First-principles data

- tetragonal Nb3Ir2Pt in P4/mmm: r²SCAN average net Bader charge per Nb atom 1.19 e, average net Bader charge per Ir atom -1.22 e, average net Bader charge per Pt atom -1.12 e
- tetragonal BaNi2Si2 in I4/mmm: r²SCAN average net Bader charge per Ba atom 1.28 e, average net Bader charge per Ni atom -0.59 e, average net Bader charge per Si atom -0.05 e
- monoclinic Sc3CS2 in C2/m: r²SCAN average net Bader charge per Sc atom 1.72 e, average net Bader charge per C atom -2.24 e, average net Bader charge per S atom -1.47 e
- orthorhombic Hg2PCl in Pmma: r²SCAN+rVV10 average net Bader charge per Hg atom 0.40 e, average net Bader charge per P atom -0.17 e, average net Bader charge per Cl atom -0.64 e